gallium mononitride, Fe dopant on a Ga site complexed with F at an interstitial site, charge -1, spin 5/2, about Cs symmetry, nucleus: Ga with 4 N at 1.94 to 1.96 Å, 3.2 Å from the atom with the most spin, mean of 3 alike
functional: HSE06
remark: the isotropic part lacks core polarization
principal ⁶⁹Ga hyperfine value (smallest in size): 5.50 MHz
principal ⁶⁹Ga hyperfine value (middle in size): 6.23 MHz
principal ⁶⁹Ga hyperfine value (largest in size): 8.57 MHz

zinc-blende GaP in F-43m, N on P's site next to a vacancy of P, charge 0, spin 1/2, about C1 symmetry, nucleus: Ga with 3 P at 2.38 to 2.48 Å, 3.94 Å from the atom with the most spin
functional: HSE06
remark: this charge is never the stable one; the isotropic part lacks core polarization
principal ⁶⁹Ga hyperfine value (smallest in size): 485 MHz
principal ⁶⁹Ga hyperfine value (middle in size): 488 MHz
principal ⁶⁹Ga hyperfine value (largest in size): 529 MHz

indium monophosphide, Ga dopant on a P site, charge -1, spin 1/2, about C1 symmetry, nucleus: Ga with 4 In at 2.52 to 2.68 Å, part of the defect and with the most spin
functional: HSE06
remark: the isotropic part lacks core polarization
principal ⁶⁹Ga hyperfine value (smallest in size): 106 MHz
principal ⁶⁹Ga hyperfine value (middle in size): -147 MHz
principal ⁶⁹Ga hyperfine value (largest in size): -148 MHz

gallium monoarsenide, Na dopant on a Ga site, charge -1, spin 1/2, about C3v symmetry, nucleus: Ga with 4 As at 2.41 to 2.47 Å, 6.71 Å from the atom with the most spin, mean of 3 alike
functional: HSE06
remark: the isotropic part lacks core polarization
principal ⁶⁹Ga hyperfine value (smallest in size): 0.46 MHz
principal ⁶⁹Ga hyperfine value (middle in size): 0.50 MHz
principal ⁶⁹Ga hyperfine value (largest in size): 4.83 MHz